Compound	Symmetry	System	Method	Remark	Nitrogen 1s core-electron binding energy minus its value at the same site in the defect-free lattice [eV]	ΔEB(N 1s) relative to the perfect-crystal N site average [eV]
β-Si3N4	P63/m	vacancy of N next to interstitial H, charge -2, on the N site with 3 Si at 1.73 to 1.74 Å, atom: N with 3 Si at 1.69 to 1.95 Å, 2.5 Å from the defect	PBEsol ΔSCF on r²SCAN geometries	such values missed their lab check	-2.01	-1.92